Calculated properties

a freestanding (001)-oriented tetragonal HfO2 (P42/nmc) thin film with a thickness of 8 cation layers (Miller indices based on a 3.6 × 3.6 × 5.2 Å unit cell, relaxed in-plane lattice constants, areas taken before relaxation, unpassivated) was studied in r²SCAN on r²SCAN+rVV10 geometries (remark: not checked against measurements), where its energy of the crystal that it was cut from relative to the bulk monoclinic (P21/c) phase equals 147.5 meV per cation.